Calculations on O substituting for N in Na4BaN2 (Fddd) (1 in 8) with PBE yield a lattice constant a of 6.450 Å, a lattice constant b of 6.454 Å, a lattice constant c of 30.18 Å, a mean distance from the doped site to its 2 nearest neighbours of 2.237 Å and a change in volume per atom of -0.035 %.
Calculations on a Sb atom occupying a Ti lattice site (site 1 of 2) in Ti₂ZrHfO₈ (Imm2) (on 1 of 6 sublattice sites) with PBE yield a lattice constant a of 6.757 Å, a lattice constant b of 6.781 Å, a lattice constant c of 6.279 Å, a mean distance from the doped site to its 6 nearest neighbours of 2.092 Å and a change in volume per atom of 1.740 %.